Computed values

Hf [P6$_3$/mmc], interstitial Ag (Ag$_\text{i}$) diffusion | DFT (r2SCAN) | magnetic moment of Ag (in the lowest state): 0 μB | relaxation volume (in the lowest state): 22.9 Å³ | shortest Ag-Hf distance (in the lowest state): 2.49 Å
reaction of TaBr$_3$Cl$_2$ with HCl to form TaBr$_2$Cl$_3$ and HBr in the gas phase | transition-state theory with Eckart tunneling on PW6B95-D3(BJ)//ωB97X-D3(BJ) (remark: the same calculation in ωB97M-V missed its lab check on rates) | log10 of the rate constant in cm³ molecule⁻¹ s⁻¹ (100 °C, high-pressure limit): -15.5 | log10 of the rate constant in cm³ molecule⁻¹ s⁻¹ (200 °C, high-pressure limit): -15.0 | log10 of the rate constant in cm³ molecule⁻¹ s⁻¹ (300 °C, high-pressure limit): -14.6 | log10 of the rate constant in cm³ molecule⁻¹ s⁻¹ (400 °C, high-pressure limit): -14.3